Calculated properties

Task: estimate the GGA-PBE result for the ordered Si0.5Ge0.5(001) surface [#12] (H-terminated 10.2 Å slab).
Answer: distance between the film's outermost nuclei other than H 8.677 Å and shortest distance between two atoms other than H 2.368 Å

Q: What does GGA-PBEsol give for the (11-20) surface of hexagonal-diamond Ge [P63/mmc] (8.0 Å film, hydrogen-capped)?
A: The distance between the film's outermost nuclei other than H is 5.925 Å and the shortest distance between two atoms other than H is 2.437 Å.